| crystal | symmetry | functional | result |
|---|---|---|---|
| OsCu5 | Cmmm | r2SCAN | ΔHf 0.3 eV per atom |
| La2Co4ZnGe3 | P-4m2 | PBEsol | atomic volume 16 Å3/atom |